DFT results

LAK on r²SCAN geometries gives a Zn atom (bonded to 5 O at 1.92 to 2.39 Å) in amorphous oxide with a metal composition of In:Ga:Zn = 1:1:4 (pristine, quenched model 5) (remark: such values missed their lab check; a learned potential made the glass) a ⁶⁷Zn quadrupolar coupling constant C_Q of -27.4 MHz.